First-principles data

With r2SCAN+rVV10 on rescaled rev-vdW-DF2 geometries, we obtain for outward C migration at the Al-terminated (110) surface of TiAl in its γ phase (indices of the four-atom cell, 1.5 C atoms/nm², from its most stable site up to 2.15 Å deep to that on the surface) (remark: not checked against measurements; the slab may have a lower magnetic state) an overall activation energy (no ZPE) of 2.42 eV. With rev-vdW-DF2, we obtain for inward N diffusion at the C54 TiSi<sub>2</sub>(131) surface with Si/Ti termination (axes a < b < c, the most weakly bound atom of an adsorbed layer of 9.5 N atoms/nm² (7 per cell), with the others left on the surface, from its most stable site on the surface to that up to 2.15 Å deep) (remark: not checked against measurements; the layer reconstructs the surface, and other reconstructions may be lower; a lower route may have been missed) an overall activation energy (no ZPE) of 1.66 eV, a ZPE correction to the activation energy of -0.03 eV and a pre-exponential factor at 300 °C of 7.2e+12 s⁻¹. Calculations on F diffusion toward the bulk at the Ru/Si-terminated (110) face of RuSi in the CsCl-type structure (the most weakly bound atom of an adsorbed layer of 5.5 F atoms/nm² (4 per cell), with the others left on the surface, from its most stable site on the surface to that 2.15 to 4.3 Å deep) with r2SCAN+rVV10 on rescaled rev-vdW-DF2 geometries (remark: not checked against measurements; metastable, as a structure with another adatom moved lies lower; a lower route may have been missed; a lower minimum on the outer side makes the barrier from there higher; the saddle leads to a state with a displaced host atom; the saddle leads to a state with another adatom moved) yield an overall activation energy (no ZPE) of 4.99 eV. Calculations on B diffusing outward at the Ni(111) surface in the ferromagnetic state (2.1 B/nm², most stable site at 2.15–4.3 Å depth → most stable site at depth ≤ 2.15 Å) with BEEF-vdW on rescaled rev-vdW-DF2 geometries (remark: not checked against measurements) yield an overall activation energy (no ZPE) of 1.39 eV. With rev-vdW-DF2//r2SCAN+rVV10, we obtain for the ligand transfer F* + BBr3 → Br* + BFBr2, which hands Br to a top Hf atom (originally bonded to 6 F) on HfF<sub>4</sub> in amorphous form (A = 1.39 nm² per surface cell) (remark: r2SCAN+rVV10 missed its lab check on barriers; a more strongly bound state lies off this path; one site of one small amorphous model) an overall activation energy with desorption included, taken as the largest climb from any state to a later one of 0.07 eV. With rev-vdW-DF2//r2SCAN+rVV10, we obtain for the etch step (*C)3Si• + CF3I(g) → (*C)3SiI + CF3(g) (the dangling bond taking I from CF3I) on (0001)-oriented 4H-SiC in which every outermost silicon atom carries one hydrogen atom (0.98 nm² slab model) (remark: r2SCAN+rVV10 missed its lab check on barriers; no saddle was found; on the hexagonally stacked one of this polytype's two terraces; semilocal DFT tends to lower or remove radicals' barriers) an effective barrier (largest energy rise from an earlier to a later state along the pathway, including desorption) of 0.10 eV. Calculations on outward diffusion of N at the Si-terminated tetragonal WSi2(112) surface (the most weakly bound atom of an adsorbed layer of 9.7 N atoms/nm² (8 per cell), with the others left on the surface, from its most stable site up to 2.15 Å deep to that on the surface) with RPBE on rescaled rev-vdW-DF2 geometries (remark: not checked against measurements; the layer reconstructs the surface, and other reconstructions may be lower; the highest saddle may be that of a move along the surface) yield an overall activation energy (no ZPE) of 0.98 eV. Calculations on the ligand transfer F* + Ga(NMe2)3 → NMe2* + GaF(NMe2)2, which hands NMe2 to a top In atom (originally bonded to 3 O and 3 F) on fluorinated bixbyite In<sub>2</sub>O<sub>3</sub>(111), F areal density 3.4 × 10¹⁴ cm⁻² (A = 1.78 nm² per surface cell) with r2SCAN+rVV10 (remark: this method missed its lab check on barriers; a higher saddle may lie on the way; its electronic state is in doubt; the product has a lower form; the reagent may bind far more strongly at the surface's O) yield an overall activation energy with desorption included, taken as the largest climb from any state to a later one of 4.25 eV. With RPBE//r2SCAN+rVV10, we obtain for the etch step *HfF4 + *O + HF(g) + HF(g) → *HfF4-F + *O-H + HF(g) (HF splitting its H-F bond over HfF4 and O, with a second HF as the proton's relay) on fluorinated (-111) surface of monoclinic HfO<sub>2</sub> with 18.3 F atoms per nm² (starting geometry around one Hf atom: Hf-O bonds of 1.96, 1.98, 2.22 Å, Hf-F bonds of 2.01, 2.05, 2.14, 2.34 Å, in a cell of 1.31 nm²) (remark: not checked against measurements; a better way to the gas may need less; the surface is metastable, as it has a lower form) an overall activation energy with desorption included, taken as the largest climb from any state to a later one of 1.62 eV. With rev-vdW-DF2, we obtain for O migration toward the interior of rhodium at its stepped (211) surface (initial state: most stable surface site, final state: most stable subsurface site down to 2.15 Å, moving atom: the most weakly adsorbed of 7 O per cell (9.9 nm⁻²), others remain adsorbed) (remark: not checked against measurements; the saddle leads to a state with another adatom moved) an overall activation energy (no ZPE) of 1.35 eV. Calculations on the reaction O-H* + Ta(NtBu)(NEtMe)3 → O-Ta(NtBu)(NEtMe)2* + HNEtMe (first ligand exchange) on low-cristobalite SiO<sub>2</sub>(101) carrying 4.9 single (Q³) SiOH groups per 100 Å² (lateral cell size 1.63 nm²) with HSE06-D3(BJ)//r2SCAN+rVV10 with a ωB97M-V cluster correction (remark: r2SCAN+rVV10 missed its lab check on barriers; no saddle was found; the barrier from the intact adsorbed state is unknown) yield an effective barrier with desorption included (largest climb from any state to a later one along the reaction path) of 0.48 eV. With RPBE//r2SCAN+rVV10, we obtain for the ligand transfer F* + Si(CH3)3(OCH3) → OCH3* + SiF(CH3)3, which hands OCH3 to a top Al atom (originally bonded to 3 O and 3 F) on α-Al<sub>2</sub>O<sub>3</sub>(0001) slab with a fluorinated surface holding 15.3 F per nm² (A = 1.37 nm² per surface cell) (remark: r2SCAN+rVV10 missed its lab check on barriers; a surface atom is also pulled from its site; the product has a lower form) an overall activation energy with desorption included, taken as the largest climb from any state to a later one of 2.27 eV.